Formula  Theory  Remark  Electron barrier [eV]
amorphous Y₀.₆Ge₀.₄O₁.₇/GaN interface  r2SCAN with hybrid band edges  a learned potential made the glass; this method failed a lab check: barrier for electrons  1.30